Simulation summary

Mo8C3P (P422, tetragonal) | optB88-vdW (remark: doubtful: it includes the strain energy of another functional's geometry) | ΔH_mix relative to Mo2P (I4/mcm) and Mo2C (I4/mcm) 47.17 meV atom⁻¹